At the r2SCAN+U level, NaFeO2 [P41212] shows a ΔE$_{f}$ of -1.8 eV/atom. Experimentally, Na2Fe2O4 (phase not stated) has a formation enthalpy of -1330.5 kJ/mol (298 K). At the PBE+U level, wurtzite MnO [P63mc] shows a ΔE$_{f}$ of -2.0 eV/atom. As measured, MnO (cubic, Fm-3m) has a formation enthalpy of -385.1 kJ/mol (298 K). According to DFT-PBE, MnFe6PtN2 [P4/mmm] has a ΔE$_{f}$ of -0.1 eV/atom. According to DFT (r2SCAN), HfIrSi [P-62m] has a ΔE$_{f}$ of -1.1 eV/atom. At the DFT (r2SCAN) level, Hf$_{2}$BP [P6$_{3}$/mmc] shows a ΔE$_{f}$ of -1.1 eV/atom. At the DFT (r2SCAN) level, Ba$_{2}$SrAlO$_{4}$F [P4/nmm] shows a ΔE$_{f}$ of -3.2 eV/atom. According to DFT-PBE, SrFe$_{2}$As$_{2}$ [I4/mmm] has a ΔE$_{f}$ of -0.6 eV/atom. According to r2SCAN+U, FeF3 [R32] has a ΔE$_{f}$ of -2.6 eV/atom. Measurements on FeF3 (trigonal, R-3c) find a formation enthalpy of -1042 kJ/mol. According to DFT (r2SCAN), MnNiAs [P4$_{2}$/mmc] has a ΔE$_{f}$ of -0.2 eV/atom. According to r2SCAN+rVV10, ScMnAsO [P4/nmm] has a ΔE$_{f}$ of -1.9 eV/atom. At the r2SCAN+rVV10 level, anti-Ruddlesden-Popper Ba$_{4}$Sb$_{2}$O [I4/mmm] shows a ΔE$_{f}$ of -1.8 eV/atom. According to DFT-PBE, Mn2Co13Be3Si2 [I4/mmm] has a ΔE$_{f}$ of -0.2 eV/atom. According to DFT (r2SCAN), CsCl-type MnRh has a ΔE$_{f}$ of -0.4 eV/atom. At the DFT (r2SCAN) level, Mn$_{6}$Co$_{4}$Al$_{5}$ [I4/mmm] shows a ΔE$_{f}$ of -0.3 eV/atom. At the DFT (r2SCAN) level, Sr$_{2}$Mn$_{3}$FeAs$_{4}$ [Cm] shows a ΔE$_{f}$ of -0.8 eV/atom. According to DFT (r2SCAN), MnCo$_{4}$SiB$_{2}$ [I4/mcm] has a ΔE$_{f}$ of -0.3 eV/atom.